Computed values

Within GGA-PBE, ordered In₀.₅Ga₀.₅N (No. 115) (under uniaxial strain of +1% in the [100] direction) is found to have a cell length c of 4.813 Å, a D_calc of 6.351 g/cm3, a mean distance to the closest neighbouring atom of 2.043 Å, a minimum distance from N to its nearest neighbors of 1.999 Å, a distance from nitrogen to the furthest atom in its first coordination sphere of 2.169 Å and a mean transverse strain ε_trans of -0.269 %.
Within GGA-PBEsol, FeMnLi₂O₄ (No. 3) (under uniaxial strain of -0.75% in the [010] direction) (remark: doubtful) is found to have a cell length c of 4.119 Å and a distance from iron to the furthest atom in its first coordination sphere of 2.109 Å.
ordered Ge₀.₅Si₂.₅N₄ (No. 82) (under uniaxial strain of -2% in the [110] direction) was studied in GGA-PBEsol, where its cell length c equals 6.631 Å, its D_calc equals 3.938 g/cm3, its mean distance to the closest neighbouring atom equals 1.743 Å, its minimum distance from Ge to its nearest neighbors equals 1.827 Å, its distance from germanium to the furthest atom in its first coordination sphere equals 1.833 Å and its mean transverse strain ε_trans equals 0.538 %.
Within GGA-PBE, Ta₄HfN₅ (No. 139) (pressure: 3 GPa) (remark: doubtful) is found to have a cell length c of 22.54 Å.